CrB-type YGe (110), 7.9 Å film | r2SCAN+D3(BJ) | work function φ 2.33 eV
Zr2MoB6 (10-10) [P6/mmm, #191], 13.9 Å film | r2SCAN | work function φ 4.12 eV
PtNiCu2Al6 (010) [Cm, #8], 6.2 Å film | LDA | work function φ 4.69 eV
SrMgAg5 (100) [I-4m2, #119], 3.6 Å film | MS-B86bl | work function φ 4.03 eV
Cu2Sb3 (10-11) [R-3c, #167], 8.4 Å film | r2SCAN | work function φ 4.56 eV
TaVMo, (100) thin film, about 8 Å thick (on the ordered crystal's own axes), with Cr for the outermost V | r2SCAN (remark: doubtful) | work function φ 3.68 eV
Sc3Ir2Ga4, (001) thin film, about 14 Å thick (on the ordered crystal's own axes), with Pb for the outermost Ga | HSE06 | work function φ 3.82 eV
Ta2Te3 [P21/m, #11], nanosheet, 2 layers | LDA | work function φ 4.49 eV
Au2Cu2Sn (100) [P4/mbm, #127], 3.5 Å film | HSE06 (remark: doubtful) | work function φ 4.35 eV
TaCo2B4 [Immm], (001) surface, 6.2 Å film | LDA | work function φ 5.36 eV
Pt4ZnAl3 (100) [I4/mmm, #139], 10.0 Å film | r2SCAN+SOC | work function φ 4.98 eV
MgRh2 (10-10) [P63/mmc, #194], 4.4 Å film | PBEsol | work function φ 4.19 eV
WRuNiSi3 (11-20) [R3m, #160], 3.9 Å film | r2SCAN | work function φ 4.78 eV
α-Sr2CrO4 (001) [I4/mmm, #139], 6.3 Å film | LDA | work function φ 2.78 eV
IrRhNi2Al4 (110) [P4/mmm, #123], 4.1 Å film | r2SCAN | work function φ 4.89 eV
anti-CdI2-type CTa2 (11-20), 6.2 Å film | r2SCAN | work function φ 3.56 eV
Sc4PtNi3 [R-3m], (11-20) surface, 11.2 Å film | r2SCAN | work function φ 3.59 eV
Ge2Te3, point defect Al_Ge (4-fold site) in a sheet, 6.25% Al | PBEsol | work function φ 4.95 eV
Ta5Mo4 (110) [I4/mmm, #139], 13.6 Å film | r2SCAN | work function φ 4.76 eV
BaVNiP2 (100) [I-4m2, #119], 5.8 Å film | PBEsol (remark: doubtful: the cells may differ in a second way, such as a distortion that only some of them made, so their differences needn't come from the stated change) | work function φ 3.65 eV
RhPt2Ge4 (010) [C2/m, #12], 6.7 Å film | PBEsol | work function φ 4.51 eV
NbV5 (10-10) [P-3m1, #164], 3.7 Å film | AM05 | work function φ 3.53 eV
Ga2BiSbO8 (100) [Cmmm, #65], 9.7 Å film | r2SCAN+D3(BJ) | work function φ 7.32 eV
CaRu4Sn6 (001) [I-42m, #121], 14.7 Å film | HSE06 | work function φ 4.62 eV